Computed values

With HSE06+D3, we obtain for LiH$_{3}$NCl (P2$_{1}$) a mean Cl-site bond distance (CN = 7) of 2.621 Å.